Computed values

| Formula | Symmetry | Case | Theory | Remark | E_vac − EF [eV] |
|---|---|---|---|---|---|
| rhombohedral Ta₄Mo (0001) | R-3m | 14.1 Å film | DFT (PBEsol) | - | 3.76 |
| tetragonal FeIr₄Zn (110) | P4/mmm | 7.6 Å film | r2SCAN meta-GGA | not the ground state; doubtful | 5.12 |
| hexagonal Mg₆Y₂Zr (11-20) | P6/mmm | 8.9 Å film | HSE06 hybrid DFT | - | 3.73 |
| orthorhombic PdAg₂ (001) | Pnma | 13.6 Å film | HISS | doubtful | 4.47 |